Computed values

We ran DFT (PBEsol) on the band of the antisymmetric Si-O stretch of OH bonded to Si (one mode per cell) at the reacting site after the step Si-O-H* + HfCl4 → Si-O-HfCl3* + HCl (earlier: SiCl4 binds at O-H and loses Cl as HCl, then H2O replaces the grafted group's Cl with OH, releasing HCl (three times)) on low-cristobalite SiO2(101) (single-silanol coverage: 4.9 nm⁻²) (1.6 nm² cell) (remark: not checked against measurements; the product may have lower forms; rough, from few k-points) and found that its infrared intensity per cell, sum of the two in-plane polarizations is 210 km/mol.

We ran DFT (PBEsol) on the band of the Si-Cl stretch of Cl bonded to Si (one mode per cell) at the reacting site before the step Cl* + H* → HCl(g) (at the two atoms of one dimer (Si-Cl and C-H)) on 2×1 Si(001) surface (clean except at the reaction site) (2.4 nm² cell) (remark: not checked against measurements) and found that its integrated IR absorption intensity per cell, polarised along the surface normal is 31 km/mol.

When the band of the in-plane vibration of H bonded to three Ru (the higher in wavenumber of 2 such; 6 modes per cell) at the reacting site after the step SiH2* → SiH* + H* (earlier: SiH4 dissociates at its bond to H, then the fragment gives H to the face) on uncovered (0001) face of ruthenium (1.0 nm² cell) is calculated with DFT (PBEsol) (remark: not checked against measurements; one H had left the Si atom beforehand, which the equation doesn't show; the product may have lower forms), the integrated IR absorption intensity per cell, polarised along the surface normal is 1.0 km/mol.

We ran rev-vdW-DF2 on the band of the C-H stretch of CH3 bonded to N (the lower in wavenumber of 2 such; one mode per cell) at the reacting site after the step SiMe3(NMe2) → SiMe3* + NMe2* on bare InAs(110) (1.6 nm² cell) (remark: not checked against measurements; the product may have lower forms) and found that its integrated IR absorption intensity per cell, polarised along the surface normal is 8.5 km/mol.

When the band of the wag of NH2 bonded to Hf and Si (mixed with the twist of NH2 bonded to Hf and Si; the higher in wavenumber of 2 such; one mode per cell) at the reacting site before the step N-HfCl2(NH2)* + NH3 → N-HfCl(NH2)2* + HCl (earlier: HfCl4 binds at N-H and loses Cl as HCl, then NH3 replaces the grafted group's Cl with NH2, releasing HCl) on β-Si3N4(0001) with 6.0 NH2 and 6.0 NH per nm² (1.5 nm² cell) is calculated with DFT (PBEsol) (remark: not checked against measurements; rough, from few k-points), the infrared intensity per cell, sum of the two in-plane polarizations is 270 km/mol.

We ran DFT (PBEsol) on the band of the rock of CH3 bonded to Si (mixed with the wag of SiH2 bonded to C and Si; 2 modes per cell) at the reacting site after the step SiH3CH3(g) → SiH2CH3* + H* (at the two atoms of one dimer (bare Si and bare Si)) on bare Si0.5Ge0.5(001)-2×1 (2.5 nm² cell) (remark: not checked against measurements; the product may have lower forms; rough, from few k-points) and found that its infrared intensity per cell, sum of the two in-plane polarizations is 180 km/mol.

We ran DFT (PBEsol) on the band of the Ir-O stretch of O bonded to Ir and Mo (one mode per cell) at the reacting site after the step MoO2Cl* → MoO2* + Cl* (earlier: MoO2Cl2 dissociates at its bond to Cl) on uncovered (111) face of iridium (1.0 nm² cell) (remark: not checked against measurements; the product may have lower forms) and found that its integrated IR absorption intensity per cell, polarised along the surface normal is 5.3 km/mol.

We ran DFT (PBEsol) on the band of the O-Si stretch of SiH bonded to Hf and two O (one mode per cell) at the reacting site after the step O-H* + SiH3(NSi2H6) → O-SiH3* + disilazane on hydroxylated m-HfO2(-111) with 2.3 terminal and 2.3 bridging OH groups per nm² (1.3 nm² cell) (remark: not checked against measurements; the product may have lower forms) and found that its integrated IR absorption intensity per cell, polarised along the surface normal is 43 km/mol.

When the band of the bend of OH bonded to Ga and In (the higher in wavenumber of 2 such; one mode per cell) at the reacting site before the step O-H* + O-MoO2Cl* → (O)2MoO2* + HCl (earlier: MoO2Cl2 binds at O-H and loses Cl as HCl) on amorphous InGaZnO4 with 6.9 OH/nm² (1.2 nm² cell) is calculated with DFT (PBEsol) (remark: not checked against measurements; one small patch, and a learned potential made the glass; rough, from few k-points), the infrared intensity per cell, sum of the two in-plane polarizations is 110 km/mol.

When the band of the rock of NH2 bonded to Al (6 modes per cell) at the reacting site before the step N-H* + MoO2Cl2 → N-MoO2Cl* + HCl on AlN(10-10) with NH2 and H coadsorbed one per site on all first-layer Al and N atoms respectively (0.9 nm² cell) is calculated with r²SCAN+rVV10 (remark: not checked against measurements), the integrated IR absorption intensity per cell, polarised along the surface normal is 12 km/mol.

When the band of the antisymmetric C-H stretch of CH3 bonded to Si (the lower in wavenumber of 2 such; 2 modes per cell) at the reacting site after the step O-H* + O-SiMe2(NMe2)* → (O)2SiMe2* + HNMe2 (earlier: SiMe2(NMe2)2 binds at O-H and loses NMe2 as HNMe2) on hydroxylated α-Al2O3(0001), with 15.3 bridging OH per nm² (1.4 nm² cell) is calculated with r²SCAN+rVV10 (remark: not checked against measurements; the product may have lower forms), the integrated IR absorption intensity per cell, polarised along the surface normal is 11 km/mol.

When the band of the antisymmetric Mo-C stretch of C bonded to Mo and O (3 modes per cell) at the reacting site after the step Mo(CO)6 → Mo(CO)5* + CO* on uncovered (111) face of copper (0.9 nm² cell) is calculated with DFT (PBEsol) (remark: not checked against measurements; the product may have lower forms), the integrated IR absorption intensity per cell, polarised along the surface normal is 0.0 km/mol.

We ran r²SCAN+rVV10 on the band of the in-plane vibration of H bonded to three Mo (the lower in wavenumber of 2 such; one mode per cell) at the reacting site after the step NMe2* → MeN=CH2* + H* (earlier: NMe2 is adsorbed alone) on uncovered (110) face of molybdenum (1.1 nm² cell) (remark: not checked against measurements; the product may have lower forms) and found that its integrated IR absorption intensity per cell, polarised along the surface normal is 0.0 km/mol.